Within r2SCAN+rVV10//rev-vdW-DF2, the surface reaction (CH₃)₂NNH₂* → CH₃N(CH₂)NH₂* + H* over Ru(0001) in the presence of 2.5 adsorbed acac groups per nm² (1.59 nm² cell, acac: acetylacetonate) (remark: the same calculation in rev-vdW-DF2 missed its lab check on clean surfaces' barriers; the clean surface's cell may differ in width) is found to have a transition-state energy relative to that on the clean surface, both referenced to the gas phase of 0.66 eV.
Within optB86b-vdW on r2SCAN geometries, vacancy-mediated Fe diffusion in Al$_{3}$Ni$_{2}$ (space group P-3m1) (on Al's site, paired with a vacancy of Al) (remark: the same calculation in r2SCAN missed its lab check) is found to have an extrinsic diffusion activation energy (fixed vacancy concentration) of 0.83 eV.
the TiSi(210) slab with one W atom substituted at the Si site 3.4 Å below its Si/Ti-terminated surface (axes b < c < a) was studied in rev-vdW-DF2, where its signed vertical distance of W above the clean slab's top atoms equals -3.44 Å, its distance of W from the ideal lattice position equals 0.34 Å, its d$_{min}$(W–Si) equals 2.52 Å, its d$_{min}$(W–Ti) equals 2.52 Å, its Bader charge of the tungsten atom equals -1.03 e and its maximal displacement magnitude among host atoms equals 0.27 Å.
V_O in amorphous In-Ga-Zn-O (In:Ga:Zn = 2:1:1 at. ratio) (171-atom sample no. 5, Fermi level at the conduction band minimum, against ½O2) was studied in HSE06 (remark: a learned potential made the glass; not checked against measurements), where its formation energy of the most favorable site in the +2 charge state equals 1.89 eV.
An O atom (bonded to 3 In; to 4 In without the defect; 3.64 Å from the defect) at an O vacancy (charge 0; the missing O was bonded to 3 In; nearest metals In at 1.5 Å, In at 2.2 Å, In at 2.6 Å, In at 3.5 Å and Zn at 3.5 Å) in amorphous 5:1:6 indium-gallium-zinc oxide was studied in LAK on r2SCAN geometries (remark: such values missed their lab check; a learned potential made the glass; includes a lasting rearrangement of the glass), where its nuclear quadrupole coupling constant C_Q of ¹⁷O equals 4.68 MHz.
Br-adsorbed Al(100) (θ = 0.8 Br/nm², initially adsorbate-free surface) (1.27 nm² cell) was studied in r2SCAN+rVV10 (remark: from a provisional projection), where its mean ICOHP per Br–Al bond, added Br with 2 Al neighbours equals -3.36 eV and its ICOBI bond index of the Br–Al bonds, averaged over added Br with Al coordination number 2 equals 0.48.
Within HSE06, the (Be$_{\mathrm{Ga}}$ + V$_{\mathrm{Ga}}$) complex in GaN (charge -2, spin 1, about C1 symmetry, nucleus: Ga with 4 N at 1.92 to 1.97 Å, 1.92 Å from the atom with the most spin) (remark: the sign means little, as η is near 1) is found to have a nuclear quadrupole coupling constant (NQCC) of gallium-69 of -13.8 MHz and an electric field gradient asymmetry parameter of 0.91.
Within DD-PBE0 on HSE06 geometries, the (Ge$_{\mathrm{Si}}$ + Sn$_{\mathrm{Si}}$) complex in low quartz (SiO$_{2}$) (charge -1, spin 1/2, about C1 symmetry, nucleus: O with 1 Si at 1.59 Å and 1 Sn at 2.02 Å, 2.02 Å from the atom with the most spin) (remark: a lower, rearranged state exists) is found to have an isotropic hyperfine parameter a for ¹⁷O of -124 MHz, a ¹⁷O dipolar hyperfine coupling T (A∥ = a$_{iso}$ + 2T) of -25.0 MHz and a site spin magnetisation (Voronoi-cell integration) of 0.155 electrons.
Within transition-state theory with Eckart tunneling on r2SCAN-D4//ωB97X-D3(BJ), the gas-phase ligand exchange TaH3Cp2 + AlCl3 → TaH2Cp2Cl + AlHCl2 (remark: not checked against measurements; overstated, as the saddle lies below the reactants; the pair may be trapped as a complex) is found to have a log10 of the high-pressure-limit rate constant (cm³ molecule⁻¹ s⁻¹) at 100 °C of -18.0, a log10 of the high-pressure-limit rate constant (cm³ molecule⁻¹ s⁻¹) at 200 °C of -16.3, a log10 of the high-pressure-limit rate constant (cm³ molecule⁻¹ s⁻¹) at 300 °C of -15.9 and a log10 of the high-pressure-limit rate constant (cm³ molecule⁻¹ s⁻¹) at 400 °C of -15.8.
K on Zn's site in wurtzite ZnO (space group P63mc) (charge 0, spin 1/2, about Cs symmetry, nucleus: Zn with 4 O at 1.95 to 1.98 Å, 4.67 Å from the atom with the most spin, mean of 2 alike) was studied in DD-PBE0 on HSE06 geometries, where its site spin magnetisation (Voronoi-cell integration) equals 0.003 electrons.
Within r2SCAN, an O atom (bonded to 1 Ga and 2 Zn at 1.85 to 2.03 Å) in amorphous 1:3:6 indium-gallium-zinc oxide (defect-free, quenched sample 8) (remark: such values missed their lab check; a learned potential made the glass) is found to have a nuclear quadrupole coupling constant C_Q of ¹⁷O of 5.63 MHz and a quadrupolar asymmetry parameter η$_{Q}$ of 0.40.
The (Be$_{\mathrm{C}}$ + Si$_{\mathrm{C}}$) complex in diamond (C) (charge 0, atom: Be with 6 C at 1.62 to 1.95 Å and 1 Si at 1.95 Å, part of the defect) was studied in HSE06 ΔSCF on r2SCAN geometries (remark: such values missed their lab check, which had only other elements; one k-point can split like atoms by about 0.3 eV), where its ΔE$_{B}$(Be 1s) relative to Be_C (q = -2) equals 6.80 eV.
Within HSE06 on r2SCAN geometries, a Zn atom (bonded to 4 O and 1 H; to 5 O without the defect; 1.97 Å from the defect) at an O vacancy holding one H (charge -1; as H on metal; the missing O was bonded to 1 In, 1 Ga and 2 Zn; nearest metals Zn at 1.9 Å, Zn at 2.0 Å, Ga at 2.2 Å, In at 2.2 Å and Ga at 3.4 Å) in amorphous 1:4:1 indium-gallium-zinc oxide (remark: such values missed their lab check; a learned potential made the glass; metals trap two of the electrons, and in HSE06 such forms are almost never as stable as charge +1; includes a lasting rearrangement of the glass) is found to have a C_Q(⁶⁷Zn) of 17.1 MHz.
A Zn atom (bonded to 5 O; 3.56 Å from the defect) at interstitial H (charge +1; as a hydroxyl; nearest metals In at 2.4 Å, In at 2.4 Å, Ga at 2.4 Å, Zn at 2.6 Å and Zn at 3.2 Å) in amorphous 3:1:2 indium-gallium-zinc oxide was studied in LAK on r2SCAN geometries (remark: such values missed their lab check; a learned potential made the glass; the sign means little, as η is near 1), where its C_Q(⁶⁷Zn) equals -12.6 MHz.
One impact of a neutral 25 eV Ar atom on hydroxylated m-HfO$_{2}$ (-111) bearing 2.3 on-top OH/nm² and 2.3 bridge-bonded OH/nm² (incident along the normal, on a line that passes 0.89 Å from O 1.8 Å below the top and 1.97 Å from O 1.3 Å below the top, slab at 0 K) was studied in r2SCAN molecular dynamics (remark: the total energy wasn't well conserved; one trajectory, not a mean), where its energy of the most energetic O recoil in the target equals 6.76 eV, its energy of the most energetic Hf recoil in the target equals 3.32 eV and its energy of the most energetic H recoil in the target equals 0.60 eV.
N on O's site near the interface of amorphous Al2O3 on amorphous In3GaZn2O8 (0.1 Å into the amorphous In3GaZn2O8 from interface 1, at a site bonded to 1 Al + 1 Ga + 1 In) was studied in r2SCAN (remark: one site in one model; a metastable level in HSE06; the glass itself may hold the carrier; includes a wider rearrangement of the stack; not converged with the cell's size; an unsure charge correction; its depth differs with its charge; the same calculation in HSE06 missed its lab check), where its defect level (+4/-1) above E$_{V}$ of a-In$_{3}$GaZn$_{2}$O$_{8}$ equals 1.08 eV.
The reaction N-H* + Ge(OEt)4 → N-Ge(OEt)3* + EtOH (first ligand exchange) on NH$_{2}$/NH-terminated β-Si$_{3}$N$_{4}$(0001) (6.0 and 6.0 nm⁻², respectively) (1.50 nm² cell) was studied in HSE06-D3(BJ)//r2SCAN+rVV10, where its calculated HOMO–LUMO gap of the thin slab before reaction (including surface states) equals 4.14 eV, its ε$_{HOMO}$ of the starting slab relative to the vacuum level equals -4.87 eV, its energy of the slab's lowest unoccupied state relative to the vacuum level before reaction equals -0.73 eV, its calculated HOMO–LUMO gap of the thin slab at the TS (including surface states) equals 4.27 eV, its calculated E$_{gap}$ (thin slab, incl. surface states, after reaction, any gas product removed) equals 4.14 eV and its vacuum-aligned highest occupied eigenvalue of the slab in the final state without any gas-phase product equals -4.85 eV.
the second transition state in the aqueous cleavage of the B-N bond of B(NH2)2-NHB(NH2)2 (a cluster model of boron nitride) by HF2⁻ (3 further explicit waters, etchant at 1 mol/L, associative path; at this point: H transfer) was studied in B3LYP-D4/C-PCM, where its B–N distance to the leaving group equals 1.556 Å and its magnitude of the imaginary vibrational frequency equals 486 1/cm.
Within r2SCAN, diffusion of the pair of substitutional S and a vacancy on Ir sites along the Σ3 (112)[1-10] symmetric tilt grain boundary in CsCl-type IrAl (remark: not checked against measurements; a lower path may exist) is found to have a migration energy along [1-10] of 4.05 eV.
The band of the Si-Ge stretch of GeH3 bonded to Si (mixed with the motion of the slab's own bonds; 2 modes per cell) at the reacting site after the step Ge2H6(g) → GeH3* + GeH3* (at the two atoms of one dimer (bare Si and bare Si)) on otherwise H-terminated Si$_{0.5}$Ge$_{0.5}$(001)-(2×1) (2.5 nm² cell) was studied in rev-vdW-DF2 (remark: the product may have lower forms), where its intensity-weighted mean harmonic frequency equals 398 1/cm.
The reaction Si-O + H2 → Si-H + H-O of one molecule with one Si-O bond in amorphous-phase Zn$_{2}$SiO$_{4}$ (at one 1.68 Å bond picked as typical, with the attacked Si bonded to 4 O, and the leaving O to 1 Si and 3 Zn at angles of 87°, 108° and 108° to the bond, with the molecule beside it, before it reacts) was studied in r2SCAN+rVV10 (remark: a learned potential made the glass), where its Bader charge on the attacked Si atom equals 3.21 e, its net Bader charge on the departing O equals -1.46 e, its Bader charge q of the attacking H from the incoming molecule equals 0.00 e and its net atomic charge of the transferred H from Bader analysis equals 0.01 e.
Mo(Ar) Σ3 (112)/[1-10] symmetric tilt grain boundary, bcc Mo host with Ar at the boundary (most stable site, one solute atom per 0.73 nm²) was studied in r2SCAN, where its d$_{min}$(Ar-Mo) at the Ar solute equals 2.48 Å, its net atomic charge of the Ar solute (Bader) equals -0.28 e and its atomic volume of the Ar solute (Voronoi) equals 17.0 Å³.
A Mn$_{\mathrm{B}}$ center in BN (space group F-43m) (charge -1, spin 5/2, about Td symmetry, nucleus: N with 3 B at 1.50 Å and 1 Mn at 1.86 Å, 1.86 Å from the atom with the most spin, mean of 4 alike) was studied in r2SCAN on HSE06 geometries (remark: in a test radical the isotropic part was over 25% off the all-electron value), where its isotropic part of the nitrogen-14 hyperfine tensor equals 0.10 MHz and its ¹⁴N anisotropic hyperfine constant b (A∥ = a + 2b) equals 0.90 MHz.
Within rev-vdW-DF2, atomic N adsorbed on Ir(111) precovered with 1.9 hfac per nm² (1.61 nm² cell, hfac: hexafluoroacetylacetonate) (remark: this method missed its lab check on clean surfaces) is found to have a reaction energy of formation from gaseous NH$_{3}$ and gaseous H$_{2}$ of 0.59 eV.